Calculated properties

At the r2SCAN level, an O atom (bonded to 1 In, 1 Ga and 2 Zn; 3.14 Å from the defect) at an O vacancy holding two H (charge +2; as one H on metal and a hydroxyl; the missing O was bonded to 2 In, 1 Ga and 1 Zn; nearest metals Ga at 1.9 Å, Zn at 2.1 Å, In at 2.3 Å, In at 2.5 Å and Zn at 3.3 Å) in a-InGaZnO₄ cooled at a rate of 3 × 10¹² K/s (remark: such values missed their lab check; a learned potential made the glass) shows a C_Q(¹⁷O) of -3.47 MHz and a ηQ of 0.84.